First-principles data

- La4YSn3 [I4/mcm]: DFT-PBEsol volume 30.0 Å³ per atom
- YCr6Ge6 [P6/mmm, hexagonal]: DFT-r2SCAN volume 14.2 Å³ per atom
- BaPtAuBi2, (100) film, about 10 Å thick (on the ordered crystal's own axes), with As for the outermost Bi: DFT-HSE06 computed band-gap energy 0.00 eV
- Sc2Ni9Ga [P4/mmm, tetragonal]: DFT-r2SCAN unit-cell parameter a 3.647 Å, unit-cell edge length c 10.78 Å
- Ga2BN2P(100) slab [Imm2, orthorhombic], 4.8 Å slab: r²SCAN+rVV10 IP 5.42 eV
- Hf4Ta4Mn3Ru5 [P-43m, cubic]: DFT-HSE06 DOS within ~0.4 eV of EF 0.200 states/eV per atom
- Ge2Si5C(010) slab [Cm, monoclinic], 7.3 Å slab: HSEsol computed band-gap energy 0.82 eV
- InGaZnO4 [R3m, rhombohedral], Ir on the Ga site (Ir_Ga), 1 of 4 replaced: PET-OMat-S (machine-learned potential) substitution energy E_sub 5.75 eV